Computed values

hexagonal TaPdGe (space group #189) by optPBE-vdW -> volume 16.2 Å³/atom
orthorhombic WO2Cl2 (space group #26) by DFT (LDA) -> volume 22.2 Å³/atom